{"compound": "Re2RuPtSi2", "space_group": "Pmn2_1", "system": "+1.6% biaxial strain in the (010) plane, other dimensions held", "method": "DFT-PBEsol", "calculated electronic band gap [eV]": 0.00}
{"compound": "CaCd2Sb2", "space_group": "P-3m1", "method": "B3LYP", "remark": "doubtful: the step to a band edge, which was taken from another method's bands, may not hold here", "calculated electronic band gap [eV]": 1.05}
{"compound": "HgBe3S4", "space_group": "Pm", "system": "at 4.5 GPa", "method": "HSE06@PBE", "calculated electronic band gap [eV]": 2.81}
{"compound": "BAlAsSb", "space_group": "R3m", "method": "rSCAN", "calculated electronic band gap [eV]": 0.00}
{"compound": "CdPbO3", "space_group": "R32", "method": "MS2", "calculated electronic band gap [eV]": 0.00}
{"compound": "Fe2Pt3Ni3", "space_group": "Cmmm", "system": "+3% uniaxial strain along [010], other dimensions held", "method": "DFT-PBE", "calculated electronic band gap [eV]": 0.00}
{"compound": "BaO", "space_group": "P4/nmm", "system": "on the lattice of PbO", "method": "vdW-DF-cx", "calculated electronic band gap [eV]": 2.33, "observed": "unstrained BaO (rocksalt, Fm-3m): band gap = 4.0 eV"}
{"compound": "Pb3ZrTi2O9", "space_group": "Cmm2", "system": "at 2.5 GPa", "method": "hybrid DFT (HSE06)", "calculated electronic band gap [eV]": 3.43}